First-principles data

bare Ru(0001), C atom (in C3H9Si; bonded to 3 H and Si; one of 3 alike) of the adsorbed product of the step SiMe3(NMe2) → SiMe3* + NMe2*, coverage 0.99 per nm² / r2SCAN on r2SCAN+rVV10 geometries (remark: the product may have lower forms) / net Bader charge of the carbon atom in the ground state: -0.72 e / final-state Bader charge of C, including the core-hole charge: -1.39 e / screening electrons gained by the adsorbate with the core hole (Bader count, which overstates charge transfer): 0.58
α-quartz SiO2 in P3221, C on O's site next to C on Si's site, charge 0, atom: C with 2 O at 1.33 to 1.34 Å and 1 C at 1.36 Å, part of the defect / r²SCAN / net Bader charge on C in the ground state: 1.07 e